Within vdW-DF2, Y2Pt3PdAl2 [P3m1] (-0.5% [0001] uniaxial strain) is found to have a mean atomic volume of 20 Å^3/atom.